r2SCAN+D3(BJ) run on CH7N7O4 in Pc, (001) biaxial strain, ε = -3% (remark: doubtful) finished: mean electron effective mass = 5.74 electron masses
HSE06 run on Al2S2Se3 in Cm, -1% uniaxial deformation along [010] finished: mean electron effective mass = 0.61 electron masses
BLYP run on anti-La2O3-type trimagnesium dinitride finished: mean electron effective mass = 0.18 electron masses
rVV10 run on CCl3F3Pb in C2/m finished: mean electron effective mass = 1.51 electron masses
MVS run on Fr2AsOF5 in I4mm, -1.6% uniaxial strain along [110] finished: mean electron effective mass = 0.69 electron masses
PBEsol run on silicon(IV) oxide (SiO2) in P21/c, (100) biaxial strain, ε = -1.5% finished: mean electron effective mass = 0.57 electron masses [expt.: SiO2 (amorphous): electron mass 0.5 m_e (film, tunnelling effective mass, thermally grown thin oxide, Fowler-Nordheim tunnelling)]
r2SCAN run on BeCdSSe in R3m finished: mean electron effective mass = 0.21 electron masses
r2SCAN+D3(BJ) run on MgCu2F12 in P-4m2, at 0.5 GPa (remark: doubtful) finished: mean electron effective mass = 0.82 electron masses
GLLB-SC run on wurtzite magnesium selenide, uniaxially strained by -2.25% along [11-20], zero transverse strain finished: mean electron effective mass = 0.24 electron masses
rev-vdW-DF2 run on Ge4SSe2Te in Pm, +3% shear strain between [010] and [100] (remark: doubtful) finished: mean electron effective mass = 0.27 electron masses
LDA run on YOI in R-3m, -2.4% biaxial strain in the (0001) plane finished: mean electron effective mass = 1.26 electron masses
PBEsol run on Mg2Cd5STe6 in Cm, -1% uniaxial strain along [010] finished: mean electron effective mass = 0.10 electron masses
PBEsol run on Cl6Fr2Te in Fm-3m, (110)-plane biaxial strain: +2.4%, cell clamped out of plane (remark: doubtful) finished: mean electron effective mass = 0.71 electron masses
r2SCAN+D3(BJ) run on thortveitite-type indium digermanate in C2/m finished: mean electron effective mass = 0.26 electron masses
r2SCAN+D3(BJ) run on C14H22CuN4 in P-1, P = 0.5 GPa (remark: doubtful: two programs disagree under rVV10) finished: mean electron effective mass = 4.70 electron masses
PBEsol run on Ca5P8 in C2/m finished: mean electron effective mass = 0.47 electron masses
HLE17 run on Ag2CdS3SiTe in Cm finished: mean electron effective mass = 0.23 electron masses
TASK run on Ga2CS in I-42d, on the lattice of Al2CS finished: mean electron effective mass = 0.34 electron masses
HISS run on stannic fluoride (SnF4) in C2/c, P = 1 GPa finished: mean electron effective mass = 0.54 electron masses
PBEsol run on Pb3SeTe5Zn3 in Cm (remark: doubtful: the gap is so narrow that the bands may be inverted) finished: mean electron effective mass = 0.25 electron masses
r2SCAN+rVV10 run on Cl6MnNi in P-31m finished: mean electron effective mass = 1.64 electron masses
HSE06 run on chalcopyrite copper gallium ditelluride in I-42d finished: mean electron effective mass = 0.10 electron masses
r2SCAN+D3(BJ) run on C3H20N4S10 in Fmm2 finished: mean electron effective mass = 1.01 electron masses
HSE06 run on platinum(IV) fluoride (PtF4) in I41md, +0.75% uniaxial deformation along [110] (remark: doubtful: the cell may not be fully relaxed) finished: mean electron effective mass = 6.73 electron masses
r2SCAN run on rubidium tribromoplumbate (RbPbBr3) in Pnma finished: mean electron effective mass = 0.63 electron masses
r2SCAN run on FeNa2O4Tl in P2/m finished: mean electron effective mass = 0.49 electron masses
PBEsol run on AlPRb in C2/m, -0.8% uniaxial deformation along [010] finished: mean electron effective mass = 0.43 electron masses
r2SCAN+D3(BJ) run on HfSe8W2 in P-3m1 (remark: doubtful) finished: mean electron effective mass = 0.74 electron masses
PBEsol run on HfGeN2O in Cc finished: mean electron effective mass = 0.64 electron masses
r2SCAN+rVV10 run on CaO8P2Ti in C2/m (remark: doubtful) finished: mean electron effective mass = 2.55 electron masses
AM05 run on Ag3AsO3 in R3c, +1.5% biaxial strain in the (0001) plane finished: mean electron effective mass = 1.17 electron masses
PBEsol run on GeIn2S5 in P1 finished: mean electron effective mass = 0.25 electron masses